Computed values

- ScYN$_{2}$ in Cm: GGA-PBEsol cell parameter a 10.95 Å, unit cell dimension b 3.298 Å, c-axis length 9.364 Å
- hexagonal gadolinium oxide, N dopant on an O site (NO) (4-fold site), N doping level: 16.7%: DFT-LDA cell parameter a 3.687 Å, c-axis length 5.737 Å, mean dopant–neighbour distance over the 4 closest atoms 2.235 Å, ΔV$_{atom}$/V$_{atom}$ 0.220 %
- TaGaC$_{2}$ in R3m, neutral Ga-on-Ta antisite (GaTa), pure-element reservoirs, 28-atom supercell: rSCAN (remark: doubtful: it includes the strain energy of another functional's geometry) energy of formation 3.63 eV
- Sc3AlN4 in Pmmm, neutral Sc-on-Al antisite, under +0.75% of biaxial strain in the (100) plane ({110} on the underlying cubic axes), 32-atom cell, from the pure elements: PET-OMAD-S (machine-learned potential) energy of formation -2.01 eV
- SrBa$_{2}$Cl$_{6}$ in P$\bar{6}$2m: HSE06@PBE calculated E$_{g}$ 5.65 eV
- ZnBe$_{3}$STe$_{3}$ in R3m: GGA-PBE volume 22.0 Å^3/atom
- barium titanate in Pmm2, at a (100) biaxial strain of +1.5%: GGA-PBE calculated largest E$_{g}$ near the Fermi energy 1.852 eV, calculated energy of the lowest unoccupied state relative to the highest occupied state 1.852 eV [experimental value: unstrained BaTiO3 (tetragonal, P4mm): band gap 3.26 eV (298 K)]
- HfSiC$_{2}$ in P3m1: DFT-LDA cell parameter a 3.335 Å, c-axis length 5.288 Å, ρ 7.518 g/cm³, average nearest-neighbour interatomic distance 1.935 Å, shortest nearest-neighbor distance 1.844 Å
- bismuth oxysulfide (101) surface in I4/mmm, 7.4 Å thick film: GGA-PBE VBM depth below vacuum 4.96 eV
- GaAlPAs in Pmm2, neutral P vacancy (site 3 of 3), 24-atom cell, from the pure elements: SevenNet-l3i5 (machine-learned potential) (remark: doubtful: the cells may differ in a second way, such as a distortion that only some of them made, so their differences needn't come from the stated change) energy of formation 3.25 eV
- molybdenum phosphide (11$\bar{2}$0) surface in P$\bar{6}$m2, 9.7 Å thick film: GGA-PBE average nearest-neighbour interatomic distance 2.428 Å, slab thickness between the outermost nuclei 8.405 Å, shortest nearest-neighbor distance 2.379 Å
- W$_{2}$HfGeO$_{8}$ in Immm: vdW-DF-cx calculated E$_{g}$ 0.00 eV
- Al$_{2}$NiCo, (110)-oriented film, ~8 Å thick, outermost Al replaced by In: GGA-PBE D(E) averaged from about 0.2 eV below to about 0.2 eV above E$_{F}$ 0.591 states/eV per atom
- Bi$_{7}$Sb in C2/m, dopants close together: GGA-PBEsol (remark: doubtful) D(E) averaged from about 0.4 eV below to about 0.4 eV above E$_{F}$ 0.219 states/eV per atom
- disilicon carbide (010) surface in C222$_{1}$, 7.3 Å thick film: GGA-PBE (remark: doubtful: the cells may differ in a second way, such as a distortion that only some of them made, so their differences needn't come from the stated change) D(E) averaged from about 0.2 eV below to about 0.2 eV above E$_{F}$ 0.226 states/eV per atom
- CdFeNa$_{2}$As$_{2}$ (001) surface in P$\bar{4}$m2, 7.2 Å thick film: GGA-PBEsol D(E) averaged from about 0.2 eV below to about 0.2 eV above E$_{F}$ 0.727 states/eV per atom, spin polarisation of the electronic states near the Fermi level -72.06 %, largest local magnetic moment (spin contribution) 2.950 μB
- rutile-type iridium oxide, neutral O-site vacancy (VO), supercell of 24 atoms, under iridium-rich conditions: DFT-LDA (remark: doubtful: it includes the strain energy of another functional's geometry) energy of formation 2.84 eV
- Sc2PbSnO6 in R3, neutral Sc vacancy (site 2 of 2), 30-atom cell: DFT-LDA total magnetization of the cell 0.985 μB, largest local magnetic moment (spin contribution) 0.318 μB
- RuSc$_{2}$LaO$_{6}$ in R3, Al dopant on a Ru site (AlRu), sublattice concentration 1/4: GGA-PBEsol total magnetization of the cell 3 μB, largest local magnetic moment (spin contribution) 0.582 μB
- chalcopyrite ZnGeP2 in I-42d, (110) surface, 7.8 Å film: r2SCAN+D3(BJ) (remark: doubtful: it includes the strain energy of another functional's geometry) γ$_{surf}$ 1.04 J/m²
- Al$_{4}$CuRu in P4/mmm: SevenNet-0 (machine-learned potential) (remark: without LO-TO splitting) highest-frequency Γ mode without LO–TO splitting 279 1/cm
- yttrium niobate in P2/c: MACE-MPA-0 (machine-learned potential) (remark: without LO-TO splitting) highest-frequency Γ mode without LO–TO splitting 756 1/cm [experimental value: YNbO4 (M fergusonite (monoclinic), C2/c): highest zone-centre phonon 815 cm⁻¹ (powder, Raman-active modes only, Raman spectroscopy)]
- rock salt sodium bromide (110) surface, 12.6 Å thick film: AM05 calculated E$_{g}$ 3.88 eV [experimental value: bulk NaBr (rock-salt, Fm-3m): band gap 7.5 eV (approximate)]
- α-quartz GeO2 in P3121, (0001) surface, 5.8 Å film: r2SCAN+rVV10 CBM depth below vacuum 6.23 eV
- Ge$_{2}$Bi$_{2}$SeTe$_{4}$ in Cm: GGA-PBEsol mean nearest-neighbour (NN) distance of bismuth for a coordination number of 6 3.064 Å
- Bi$_{2}$MnTe$_{4}$ in R$\bar{3}$m, neutral Bi-on-Te antisite (BiTe) (next to 3 Bi), supercell size: 28 atoms: PBE+D3(BJ) (remark: doubtful: the moment doesn't fit the electron count, so bands are partly filled on this k-mesh) total magnetization of the cell 19.22 μB, largest local magnetic moment (spin contribution) 4.035 μB
- B27 titanium monosilicide (001) surface, 4.9 Å thick film: DFT-LDA average nearest-neighbour interatomic distance 2.437 Å, slab thickness between the outermost nuclei 4.283 Å, shortest nearest-neighbor distance 2.356 Å
- ordered Ga$_{0.5}$Al$_{0.5}$N (11$\bar{2}$0) surface in P3m1, 9.4 Å thick film: PET-OMat-S (machine-learned potential) γ$_{surf}$ 1.95 J/m²
- 2H-NbLiS$_{2}$ (11$\bar{2}$0) surface in P6$_{3}$/mmc, 6.7 Å thick film: HSE06@PBE calculated E$_{g}$ 0.60 eV
- Rb2SbCl6 in Fm-3m: DFT-LDA D(E) averaged from about 0.4 eV below to about 0.4 eV above E$_{F}$ 0.254 states/eV per atom
- SnSi4C5 in Imm2: PET-OMAD-S (machine-learned potential) modulus of rigidity (Hill average) 142.8 GPa, VRH Young's modulus 343.6 GPa, maximum zone-centre vibrational frequency of the computational cell 845.4 1/cm
- LuScSbBi, (11$\bar{2}$0)-oriented film, ~9 Å thick, outermost Bi replaced by As: HSEsol calculated E$_{g}$ 0.55 eV